* 3C-SiC (F-43m), Sc on Si's site, 3C polytype, charge 0, spin 1/2, about C3v symmetry, nucleus: Si with 4 C at 1.84 to 1.90 Å, 3.86 Å from the atom with the most spin, mean of 6 alike: hybrid DFT (HSE06) (remark: the isotropic part lacks core polarization) ²⁹Si HFC Axx (principal value of smallest magnitude) 0.45 MHz, ²⁹Si hyperfine parameter A2 (principal values ordered by magnitude) 1.11 MHz, silicon-29 hyperfine interaction along the principal axis of strongest coupling 1.20 MHz
* diamond cubic Si (Fd-3m), Bi on Si's site next to Se on Si's site, charge 0, spin 1/2, about C3v symmetry, nucleus: Si with 4 Si at 2.36 Å, 4.45 Å from the atom with the most spin, mean of 3 alike: hybrid DFT (HSE06) (remark: probably depends on the cell's size; the isotropic part lacks core polarization) ²⁹Si HFC Axx (principal value of smallest magnitude) -13.2 MHz, ²⁹Si hyperfine parameter A2 (principal values ordered by magnitude) -13.4 MHz, silicon-29 hyperfine interaction along the principal axis of strongest coupling -13.6 MHz